Calculated properties

HSE06@PBE run on monoclinic ordered Sn0.5Ge0.5Sb2Te4 [C2/m], nanosheet, 2L finished: CBM depth below vacuum = 4.1 eV
MACE-MPA-0 (machine-learned potential) run on tetragonal ordered Ba1.5Sr0.5InTaO6 [I4mm] finished: E_form = -2.8 eV atom⁻¹
PBEsol run on TaW2 [Fmmm] finished: E_form = -0.1 eV atom⁻¹
PBE run on Sr2VReO6 [Fm-3m] (remark: doubtful) finished: electronic density of states near the Fermi level (within about 0.4 eV) = 0.441 states/eV per atom, largest atomic spin magnetic moment = 0.952 μB
PBE run on GaAl3P2Sb2 [P-4m2], neutral Al-on-Ga antisite, 32-atom cell finished: mean outward relaxation of the nearest neighbours around the defect = 0.005 Å, largest displacement of a host atom = 0.009 Å
r2SCAN run on K3NaTe2O6 [P-3] finished: theoretical band gap = 3.9 eV
PBE run on tetragonal ordered Ba0.5Sr0.5HfO3 [P4/mmm] finished: theoretical band gap = 3.7 eV
PBE+rVV10L run on trigonal ordered WS0.75Se1.25 [P3m1], V(W)^{0} (site 1 of 4), 36 atoms/cell (remark: doubtful) finished: net magnetic moment of the simulation cell (spin only) = 0.370 μB, largest atomic spin magnetic moment = 0.044 μB
WC run on tetragonal Ba2SnO4 (dibarium stannate) [I4/mmm], (001) face, slab thickness = 20.2 Å finished: ionisation energy = 3.5 eV
PBE run on orthorhombic Cu2Ni(100) surface [Immm], slab thickness = 6.2 Å finished: work function Φ = 4.6 eV
PBE run on trigonal ordered Ge0.875Sn0.125 [P3m1], P(Ge) (site 6 of 7), 1 out of 28 finished: substitution energy = 0.4 eV
PBEsol run on As2Se3, I substituting for Se (site 1 of 3) in a sheet, 8.33% I finished: geometric thickness (center to center of the outermost atoms) = 5.625 Å, mean dopant–nearest-neighbour distance = 2.805 Å, relative variation of the area per atom = 5.939 %
r2SCAN run on monoclinic Hf6CN5(100) surface [C2/m], slab thickness = 6.8 Å (remark: doubtful) finished: work function Φ = 2.1 eV
LDA run on rhombohedral ordered HgS0.5Te0.5 [R3m] finished: electronic density of states near the Fermi level (within about 0.2 eV) = 0.092 states/eV per atom
EAM (force field) run on hcp Ag [P63/mmc], neutral Ag interstitial, 36-atom cell, from the pure elements finished: formation energy E_f = 4.0 eV
PBE run on SnReS4 [P-6m2], neutral S vacancy (next to 3 Sn), 24-atom cell finished: electronic density of states near the Fermi level (within about 0.4 eV) = 0.492 states/eV per atom